Crystal, Symmetry, Case, Functional, Result, experiment
BaTa3O8, C2/m, -, r²SCAN, volume per atom 17.5 Å^3/atom, -
NiSiP2, P-4m2, -1% biaxial strain in the (001) plane, HSE, calculated band gap Eg 0.00 eV, -
RbCoO2, P63/mmc, -, AM05, volume per atom 11.8 Å^3/atom, -
Hf4BN3, Pm-3m, -, SevenNet-0 (machine-learned potential), volume per atom 12.2 Å^3/atom, -
Rb2CoF4, I4/mmm, -2% uniaxial strain along [110], r²SCAN, unit cell dimension a 4.101 Å; c lattice constant 13.69 Å; density ρ 4.414 g/cm3; average distance from each atom to its closest neighbor 2.258 Å; shortest Rb–X distance (X in the first shell) 2.832 Å; d_max from Rb to its first coordination shell 2.938 Å, "unstrained Rb2CoF4 (K2NiF4 type, I4/mmm): a = 4.135, c = 13.67 Å"
Ba2Si3O8, P21, +1.5% biaxial strain in the (001) plane, r²SCAN+D3(BJ)-ATM, strain energy 2.307 meV atom⁻¹; average of the two in-plane principal stresses (tension taken as positive) 1.522 GPa, -
MoAg, Pmma, -, TM, volume per atom 16.0 Å^3/atom, -
AuBiAs, P213, -, GGA-PBEsol, wavenumber of the lowest-lying optical phonon at the Brillouin zone centre (negative if imaginary) 35.99 cm-1, -
ErTl3, Pm-3m, -, GGA-PBEsol, net magnetization 0.00 μ_B/atom, -
In5Ga3P8, C2/m, -, HISS, calculated band gap Eg 0.00 eV, -
cubic CsPbBr3, -, -, HSE, E_form -1.45 eV per atom, -
Fe3Co3Ni2, Fmmm, on the lattice of Fe3Co3Pd2, HSE, DOS within ~0.2 eV of EF 0.288 states/eV per atom; DOS spin polarization near EF -18.12 %; largest single-site spin moment (m_max) 3.400 Bohr magnetons, -